Ta(NMe2)5 adsorbed on bare bixbyite In2O3(111), not dissociated, surface concentration 0.56E14 cm-2 / r2SCAN+rVV10 (remark: partly dissociated, with a bond stretched by over 18%) / d$_{min}$(N_ads-In_surf): 2.22 Å / d$_{min}$(Ta_ads-O_surf): 2.02 Å / largest adsorption-induced change in Ta-N bond length: 0.474 Å / largest adsorption-induced change in C-N bond length: 0.025 Å
monoclinic ZrO2 (P21/c), Ti on Zr's site, in its lowest form at each charge / HSE06 (remark: not checked against measurements) / E(−/2−) - E$_{VBM}$: 5.17 eV / shift per unit pressure of the (-1/-2) defect level measured from the valence band edge, E$_{T}$ − E$_{V}$: 27 meV/GPa / d[E$_{C}$ − ε(-1/-2)]/dP: -30 meV/GPa
perovskite SrTiO$_{3}$ with 1 Mg and 2 Nb both substituting for Ti per 4 formula units, most favorable arrangement found, cell and ions relaxed, space group P1, pseudo-cubic axes with a ≤ b ≤ c, monodomain fixed-strain response at 0 K / r2SCAN+rVV10 with PBEsol's Born charges and ε∞ (remark: this method missed its lab check; functionals disagree on how polar it is; seems to include a switch that may be irreversible; the cell is polar, so this may be a frozen ferroelectric's response; omits the quantum motion that keeps real SrTiO3 non-polar) / a-axis large-signal dielectric constant κ for a ±1 MV/cm field swing: 136 / ΔP$_{a}$ at E = 1 MV/cm (stiffer polarity): 8.25 μC/cm2 / capacitive energy density at an a-axis electric field of 1 MV/cm with the stiffer polarity: 3.12 J/cm³ / induced polarization along the a axis at 1 MV/cm for the softer field polarity: 15.73 μC/cm2 / a-axis stored energy density U at 1 MV/cm for the softer polarity: 3.99 J/cm³
a-Ga-Zn-O (cation ratio Ga:Zn = 5:1), Ga atom (neighbours O at 1.85, 1.86 and 1.88 Å; H at 1.69 and 1.76 Å; nearest metal Ga at 2.86 Å; 1.64 Å from the defect) at an O vacancy holding two H (charge 0; as two H on metals; the missing O was bonded to 3 Ga; nearest metals Ga at 1.6 Å, Ga at 2.0 Å, Ga at 2.1 Å, Ga at 3.5 Å and Ga at 3.5 Å) / r2SCAN (remark: such values missed their lab check; a learned potential made the glass) / ⁷¹Ga QCC (C_Q): -11.1 MHz / asymmetry parameter of the nuclear quadrupole interaction: 0.55
gaseous Cd(OH) / PBE0-D3(BJ) / distance from the central Cd to the ligand O atom: 2.042 Å / IAO partial charge of the central Cd atom: 0.73 e / net atomic charge of the central cadmium atom by Bader partitioning: 0.58 e
N$_{2}$ interstitial in amorphous Ga-Zn oxide with a cation ratio of Ga:Zn = 2:1, at a site beside a void where it rests at charge 0 as an N2 molecule, with N bonded to Zn at 2.32 Å, and N bonded to Zn at 2.35 Å, Zn at 2.45 Å, Fermi level at the conduction band minimum, against N2 gas / HSE06 (relaxed in HSE06) (remark: a learned potential made the glass; not checked against measurements; without dispersion; one site in one model; includes a lasting rearrangement of the glass) / formation energy at charge 0: 1.29 eV
bond-cleaving attack of water, assisted by F⁻, on the Si–N bond of the Si3N4 cluster model Si(OH)$_{3}$-NHSiH$_{3}$ in the aqueous phase, extra explicit H2O: 3, etchant: 1 mol/L, pathway: direct, no adduct / ωB97M-V/C-PCM//B3LYP-D4 (remark: this method missed its lab check) / Gibbs free energy of association of the separated reactants into the reactant complex at 25 °C: 4.9 kJ/mol / activation free energy with respect to the isolated reactants at 25 °C (Si–N scission with Si–O formation and H transfer): 76.5 kJ/mol / ΔG(separated reactants → product complex) at 25 °C: -19.5 kJ/mol
gas-phase dissociative ionization e⁻ + Zn(NEt2) → Zn + NEt2⁺ (rearranged) + 2 e⁻ / B2GP-PLYP-D3(BJ)//ωB97X-D3(BJ) (remark: not checked against measurements) / thermochemical threshold at 0 K: 5.56 eV
ZnInGaO$_{4}$ (No. 160), N$_{\mathrm{O}}$, ordered structure, O site coordinated by 3 Ga and 1 Zn, -1 charge state, electron-phonon scattering neglected, defect concentration 1×10²⁰ cm⁻³, T = 300 K, RTA / PBEsol (partly with r2SCAN force constants) + T-matrix and Boltzmann transport (remark: the same calculation in r2SCAN missed its lab check on dopants that give free carriers; the defect's scattering is probably a little low; the real, disordered material conducts heat much less well) / upper cutoff frequency for 50% of the cumulative phonon thermal conductivity: 1.6 THz / MFP at the 50% point of the phonon thermal conductivity accumulation function: 190 nm
single Ru adatom on the Cu(100) surface alloy with 25 at.% Mn in the outermost layer / RPBE (remark: not checked against measurements; functionals disagree on its spin; the added element's arrangement is assumed) / lowest hopping diffusion barrier: 0.858 eV / exchange diffusion barrier with a surface atom: 0.761 eV
fluorinated ($\bar{1}$11)-oriented slab of monoclinic HfO$_{2}$ with 18.3 × 10¹⁴ fluorine atoms per cm², top Hf atom (originally bonded to already come out onto the surface, 6.3 Å from its site, and has 6 F) carrying 1 NH3, after surface restructuring, in a cell of 1.31 nm² / r2SCAN+rVV10 (remark: the surface has many rebuilt forms, and lower ones may exist; the surface is metastable, as it has a lower form) / Hf Bader charge: 2.84 e / combined Bader charge of the ligands: 0.16 e / outward displacement of the Hf atom: -0.58 Å / minimum bond length of the Hf atom to the surface: 2.11 Å / residual coordination number of the Hf atom to the surface: 4
neutral Cl atom interacting with a neutral Ta atom in vacuum, lowest-energy state found, with respect to the isolated atoms / scalar-relativistic LDA (remark: not checked against measurements) / pair potential V(r) at r = 0.3 Å: 7232.6 eV / pair potential V(r) at r = 0.35 Å: 4827.3 eV / pair potential V(r) at r = 0.4 Å: 3337.8 eV / pair potential V(r) at r = 0.45 Å: 2348.1 eV / pair potential V(r) at r = 0.5 Å: 1678.6 eV / pair potential V(r) at r = 0.6 Å: 914.8 eV
reaction Ir(EtCp)(chd)* + H* → Ir(chd)* + EtCpH* on Ir(111), EtCpH: 1-ethylcyclopentadiene, chd: 1,3-cyclohexadiene / RPBE//rev-vdW-DF2 (remark: the path may rise further; only an estimate, as no saddle converged) / activation energy E$_{a}$ (reference: reactants adsorbed separately): 1.28 eV
a shorted capacitor of polar (Pca21) Hf0.5Zr0.5O2 (001) between RhAl(110) electrodes, 8 cation planes thick, ordered alloy, CsCl-type RhAl strained to fit the film, abrupt single-domain model, polarization counted from cubic fluorite, polarized from bottom to top, with one O moved from the film's outermost layer into the electrode at the top interface, one per 79 Å², neutral cell / PBEsol with a finer k-mesh on r2SCAN+rVV10 geometries (remark: not checked against measurements; an electrode reconstructed; the defect is spread over several sites; an unfinished lab check has two electrodes in the wrong order) / energy to transfer that O atom into the electrode: 2.97 eV
polar orthorhombic (Pca21) ZrO$_{2}$ with Sc on 12.5% of the cation sites and Ta on 12.5% of the cation sites, zero external stress, one Zr$_{24}$Sc$_{4}$Ta$_{4}$O$_{64}$ SQS supercell, one domain, index 1 for the long axis and 3 for the polar axis, pointing along P relative to fluorite / r2SCAN (remark: not checked against measurements) / piezoelectric coefficient d$_{33}$: -1.9 pm/V / piezoelectric coefficient d$_{31}$: -6.1 pm/V / piezoelectric coefficient d$_{32}$: -2.7 pm/V / piezoelectric coefficient d$_{15}$: -5.2 pm/V / piezoelectric coefficient d$_{24}$: 8.2 pm/V / d$_{33}$,f of a substrate-clamped film along the c axis: -4.17 pm/V
BaMg2Pb2 (P4/nmm), r2SCAN structure / r2SCAN + Boltzmann transport with a constant mean free path (remark: this method missed its lab check; the mean Hall coefficient's sign depends on the scattering that is assumed; so anisotropic that a polycrystal's value can lie far from the mean; numerically unsure, as it hardly conducts in one direction) / initial slope dρ_H/dB of the ordinary Hall resistivity for B ∥ a at 295 K (negative if electron-like): 8.72 ×10⁻¹⁰ m³/C / low-field ordinary Hall coefficient R$_{H}$ at 295 K for B ∥ c: 3.90 ×10⁻¹⁰ m³/C / orientation-averaged normal Hall coefficient at 295 K (low field, negative for n-type conduction): 7.11 ×10⁻¹⁰ m³/C